First-principles data

InGaZnO4 (R3m) with [Hf_Ga] = 7.7×10²⁰ cm⁻³ (6.25% of all Ga sites), crystal with Ga and Zn in separate layers, periodic array of neutral dopants, at the undoped r2SCAN lattice, site symmetry 3m
functional: r2SCAN
remark: not checked against measurements
avg. NN bond length at the Hf atom: 2.002 angstrom
shortest Hf nearest-neighbor distance: 1.970 angstrom
length of the longest bond between hafnium and its nearest neighbours: 2.057 angstrom
off-centre displacement of hafnium: 0.01 angstrom
avg. NN bond length of the replaced host atom (undoped): 1.932 angstrom

SnO2 (P42/mnm) with Hf on 2.08% of the Sn sites (5.7×10²⁰ cm⁻³), periodic array of neutral dopants, at the undoped r2SCAN lattice, site symmetry mmm
functional: r2SCAN
remark: not checked against measurements
avg. NN bond length at the Hf atom: 2.071 angstrom
shortest Hf nearest-neighbor distance: 2.068 angstrom
length of the longest bond between hafnium and its nearest neighbours: 2.072 angstrom
off-centre displacement of hafnium: 0.00 angstrom
avg. NN bond length of the replaced host atom (undoped): 2.064 angstrom

InGaZnO4 (R3m) with Hf on 6.25% of the Zn sites (7.7×10²⁰ cm⁻³), crystal with Ga and Zn in separate layers, periodic array of neutral dopants, at the undoped r2SCAN lattice, site symmetry 3m
functional: r2SCAN
remark: not checked against measurements
avg. NN bond length at the Hf atom: 1.970 angstrom
shortest Hf nearest-neighbor distance: 1.970 angstrom
length of the longest bond between hafnium and its nearest neighbours: 1.971 angstrom
off-centre displacement of hafnium: 0.04 angstrom
avg. NN bond length of the replaced host atom (undoped): 1.987 angstrom